Calculated properties

## Al₃Zr in I4/mmm, Zrᵢ center, D0_23 structure
RPBE results
remark: the same calculation in r2SCAN missed its lab check on diffusion in compounds; its lowest form is Zr on Al's site plus Al interstitial
migration barrier (in the basal plane): 1.59 eV
activation energy of diffusion, formation plus migration (in the basal plane, stoichiometric crystal at 300 °C): 5.04 eV
saddle-point energy relative to the unreconstructed defect (in the basal plane): 1.46 eV

## Cu in Fm3̄m, C_i at the (111) ESF
r2SCAN meta-GGA results
remark: not checked against measurements
segregation energy (on the lowest site in the fault, negative if bound): -0.127 eV
segregation energy (on the lowest site near the fault, negative if bound): -0.129 eV

## low quartz (SiO₂), (Hᵢ–Hᵢ) defect complex, N↑ − N↓ equivalent to 1 μB at q = -1 and 0 μB at q = -2
HSE06 hybrid DFT results
remark: one charge is never the lowest (negative U); the pair isn't bound at some charges; such values missed their lab check
relaxation energy (charge -1, from the geometry of charge -2): 2.38 eV
relaxation energy (charge -2, from the geometry of charge -1): 2.62 eV

## Si3H8 adsorbed on Si-terminated tetragonal WSi2(112) precovered with 9.6 Si per nm², 1.24 nm² cell
rev-vdW-DF2 results
net Bader charge on the adsorbate: -0.06 e
work function change on adsorption: -0.16 eV
highest harmonic wavenumber of the adsorbate: 2159 cm-1

## reaction Ir(EtCp)(cod)(g) + 81/2 O3(g) → Ir(s) + 15 CO2(g) + 81/2 O2(g) + 21/2 H2O(g), cod: 1,5-cyclooctadiene
ωB97M(2) with measured sublimation enthalpies results
remark: the same calculation in ωB97M-V missed its lab check
reaction enthalpy at 298 K: -161.70 eV

## otherwise H-covered Si(001)-2×1, reaction AlCl3(g) → AlCl2* + Cl* (dissociative adsorption) at the two atoms of one dimer (bare Si and bare Si), 2.36 nm² cell
r2SCAN+rVV10 results
change in the cell's outward dipole (with the products adsorbed, from the surface before the step): -0.28 e Å

## amorphous indium gallium zinc oxide with an atomic ratio of In:Ga:Zn = 2:3:1, Zn atom (bonded to 4 O; to 5 O without the defect; 3.86 Å from the defect) at interstitial H (charge -1; as H on metal; nearest metals Ga at 1.5 Å, Ga at 1.9 Å, Ga at 3.1 Å, Ga at 3.6 Å and In at 3.8 Å)
r2SCAN meta-GGA results
remark: such values missed their lab check; a learned potential made the glass; usually not the lowest form at this charge; includes a lasting rearrangement of the glass
quadrupole coupling C_Q of ⁶⁷Zn: -25.9 MHz
field-gradient asymmetry η: 0.83

## amorphous In-Ga-Zn oxide (In:Ga:Zn = 3:2:1), In atom (bonded to 6 O; 3.74 Å from the defect) at an O vacancy (charge +2; the missing O was bonded to 2 In and 2 Ga; nearest metals In at 2.2 Å, Ga at 2.2 Å, Ga at 2.3 Å, In at 2.4 Å and In at 3.0 Å)
r2SCAN meta-GGA results
remark: not checked against measurements; a learned potential made the glass; includes a lasting rearrangement of the glass; without the cell's charged background, about 0.2 eV higher per unit of positive charge; with the core hole its sign may differ
initial-state In 1s binding-energy shift (relative to its element's mean in the defect-free film): -0.24 eV
initial-state In 1s binding-energy shift (relative to the same atom without the defect): 0.08 eV

## hexafluoroacetylacetone (enol) adsorbed on bare CoSi2(111), ending in a Si-Co-Si trilayer, molecular adsorbate, areal density 0.91 nm⁻²
r2SCAN+rVV10 results
shortest bond from adsorbate C to surface Co: 2.07 Å
shortest bond from adsorbate C to surface Si: 1.95 Å
shortest bond from adsorbate O to surface Si: 1.71 Å
largest change in C-O bond length on adsorption: 0.180 Å
largest change in C-C bond length on adsorption: 0.130 Å
largest change in O-H bond length on adsorption: -0.038 Å

## Al in Fm3̄m, (111) intrinsic stacking fault, 2% in-plane biaxial tension (strain)
r2SCAN meta-GGA results
remark: not checked against measurements
fault energy: 161 mJ/m²

## amorphous indium gallium zinc oxide with an atomic ratio of In:Ga:Zn = 2:2:1, O atom (bonded to 3 In and 1 Ga; 3.77 Å from the defect) at interstitial H (charge +1; as a hydroxyl; nearest metals Zn at 2.5 Å, Zn at 2.6 Å, Ga at 2.7 Å, In at 2.7 Å and In at 2.9 Å)
LAK on r2SCAN geometries results
remark: such values missed their lab check; a learned potential made the glass
quadrupole coupling C_Q of ¹⁷O: -1.56 MHz

## amorphous InGaZnO₄ generated with a cooling rate of 3 K/ps, O atom (neighbours Ga at 1.82 Å (which has 4 O), In at 2.14 Å (6 O), In at 2.22 Å (5 O), In at 2.62 Å (5 O); 2.41 Å from the defect) at an O vacancy holding one H (charge +1; as H on metal; the missing O was bonded to 2 In and 1 Ga; nearest metals Ga at 1.8 Å, In at 2.0 Å, In at 2.4 Å, Zn at 3.2 Å and Zn at 3.3 Å)
r2SCAN meta-GGA results
remark: such values missed their lab check; a learned potential made the glass; the sign means little, as η is near 1
quadrupole coupling C_Q of ¹⁷O: -2.87 MHz
field-gradient asymmetry η: 1

## o-ZrO₂ (Pca2₁, polar) with 3.12% of O sites vacant and uncompensated, single-domain (111)-oriented film, -2% biaxial strain, Zr₃₂O₆₂ supercell, axis 1 along the long axis, axis 3 along the polarization referenced to fluorite
r2SCAN meta-GGA results
remark: not checked against measurements
piezoelectric constant e33: -2.36 C/m²
piezoelectric constant e31: -1.30 C/m²
piezoelectric constant e32: -1.97 C/m²
piezoelectric constant e15: -0.15 C/m²
piezoelectric constant e24: 0.76 C/m²

## the reaction Al(N(CH3)2)(CH3)* → Al(N(CH3)2)* + CH3* on Al/Sc-terminated Al3Sc(111)
harmonic transition-state theory on RPBE//rev-vdW-DF2 results
log10 of the forward rate constant in s⁻¹ (200 °C): 0.7
log10 of the forward rate constant in s⁻¹ (300 °C): 2.9
log10 of the forward rate constant in s⁻¹ (400 °C): 4.4
log10 of the backward rate constant in s⁻¹ (300 °C, per site at unit coverages): 5.5

## amorphous indium gallium zinc oxide with an atomic ratio of In:Ga:Zn = 2:1:3, O atom (bonded to 1 Ga and 3 Zn; 3.02 Å from the defect) at an O vacancy holding two H (charge +2; as one H on metal and a hydroxyl; the missing O was bonded to 1 In and 2 Zn; nearest metals Zn at 1.9 Å, In at 2.2 Å, Zn at 2.4 Å, In at 3.1 Å and Zn at 3.6 Å)
r2SCAN meta-GGA results
remark: such values missed their lab check; a learned potential made the glass
quadrupole coupling C_Q of ¹⁷O: 3.24 MHz
field-gradient asymmetry η: 0.46

## PdSn₃ in Cmce, crystal structure from r²SCAN, cell edges b, c, a in order of increasing length
PBEsol + Boltzmann transport with a constant relaxation time results
remark: the same calculation in r2SCAN missed its lab check on Hall coefficients for a constant mean free path
ordinary weak-field Hall coefficient at 295 K (negative if electron-like) (field along a): -5.52 ×10⁻¹⁰ m³/C
ordinary weak-field Hall coefficient at 295 K (negative if electron-like) (field along b): 0.849 ×10⁻¹⁰ m³/C
ordinary weak-field Hall coefficient at 295 K (negative if electron-like) (field along c): -1.52 ×10⁻¹⁰ m³/C
ordinary weak-field Hall coefficient at 295 K (negative if electron-like) (averaged over directions): -2.06 ×10⁻¹⁰ m³/C

## gas-phase dissociative electron attachment e⁻ + BMe(OH)2 → B(OH)2⁻ + CH3
CCSD(T)//ωB97X-D3(BJ) results
remark: not checked against measurements
thermochemical threshold energy at 0 K: 3.91 eV

## Au on W's site in amorphous W4N, mean over sites
r2SCAN meta-GGA results
remark: not checked against measurements; a learned potential made the glass; only 2 sites gave a value; sites were chosen for an easy hop of the host's atom
binding energy to a neighbouring W vacancy (positive if they attract): 0.46 eV
barrier to hop into a neighbouring W vacancy: 0.51 eV
activation energy of the vacancy hop relative to W's own (barrier difference less binding): -0.89 eV

## AlBr* + H* → Al* + HBr* on the Mo(110) surface
RPBE//rev-vdW-DF2 results
remark: this method puts whole depositions too far uphill
reaction energy (each species adsorbed separately): 2.37 eV

## gas-phase dissociative ionization e⁻ + MoCp(allyl)(CO)2 → Mo(allyl)(CO)2⁺ + Cp + 2 e⁻
ωB97M-V//ωB97X-D3(BJ) results
remark: not checked against measurements
thermochemical threshold energy at 0 K: 11.46 eV

## D024 TiPd₃, r2SCAN-optimized geometry
r2SCAN with spin–orbit coupling + Boltzmann transport with a constant relaxation time results
remark: the same calculation in r2SCAN missed its lab check on Hall coefficients for a constant mean free path
ordinary weak-field Hall coefficient at 295 K (negative if electron-like) (field along a): 25.1 ×10⁻¹⁰ m³/C
ordinary weak-field Hall coefficient at 295 K (negative if electron-like) (field along c): 40.7 ×10⁻¹⁰ m³/C
ordinary weak-field Hall coefficient at 295 K (negative if electron-like) (averaged over directions): 30.3 ×10⁻¹⁰ m³/C

## amorphous HfO2 on amorphous SiO2, O atom (bonded to 3 Hf at 2.02 to 2.40 Å; 3.8 Å from the defect's centre; 4.3 Å into the amorphous HfO2 from the interface) at a regular Hf atom (as a self-trapping site) (charge -1; spin moment 1 μB; 2.0 Å into the amorphous HfO2 from the interface) in a stack
PBEsol ΔSCF on HSE06 geometries results
remark: atoms' shifts narrowly missed their lab check; one small model of the interface; the mean of any spin-split line; includes a wider rearrangement of the stack
core-level O 1s binding-energy shift (relative to the mean line inside the amorphous HfO2 without the defect): -0.69 eV

## cubic In₂O₃, Y_{In} center, ground-state structure at each charge state q
HSE06 hybrid DFT results
remark: not checked against measurements
transition level above valence band (+1/0): 0.16 eV
pressure coefficient of the transition level's height above the valence band (+1/0): -9 meV/GPa
pressure coefficient of the transition level's depth below the conduction band (+1/0): 46 meV/GPa

## Wulff-shaped particle of cubic (Fm-3m) HfO2, bare, from bulk and surface energies alone
LDA on r2SCAN+rVV10 geometries results
remark: the same calculation in r2SCAN+rVV10 missed its lab check; rests on films that keep their phase only while their symmetry is held
equivalent sphere diameter below which it is more stable than the monoclinic (P21/c) phase (at that phase's density): 2.0 nm